1. SrCu3O4 (space group P4/mmm), neutral vacant strontium site (Va_Sr), 32-atom supercell: DFT (PBEsol) mean outward relaxation of the nearest neighbours around the defect 0.124 angstrom, largest atomic shift in the host crystal 0.168 angstrom
2. CaRh2Al2 (space group P4/nmm), neutral Al vacancy (5-fold site), 30-atom cell: DFT (r2SCAN) mean outward relaxation of the nearest neighbours around the defect -0.215 angstrom, largest atomic shift in the host crystal 0.323 angstrom